DFT results

crystal & symmetry & system & method & result \\
\hline
CoFeNi$_{3}$ & No. 63 & - & PBEsol & lattice parameter a 3.519 Å; unit-cell parameter b 17.31 Å; c 3.464 Å; ρ 9.157 g/cm^3; mean nearest-neighbour distance 2.443 Å; minimum atomic pair distance r$_{min}$ 2.433 Å \\
Ba$_{2}$GeTe$_{4}$ & No. 11 & - & r2SCAN & hole eff. mass (directional harmonic avg.) 0.350 m₀; G$_{H}$ 10.45 GPa; VRH Young's modulus 27.33 GPa; isotropic Poisson ratio (VRH) 0.307; longitudinal wave speed c$_{L}$ in a polycrystal 2.679 km s⁻¹; polycrystalline shear wave velocity 1.413 km s⁻¹ \\
CoTeY$_{3}$ & No. 11 & - & HSE12s & V/N 26 Å^3/atom \\
AgGaSTe & No. 9 & Ga-site Ge, substitution level 1/8 & HSE06 & theoretical energy separation between the highest filled and lowest empty states 0.000 eV \\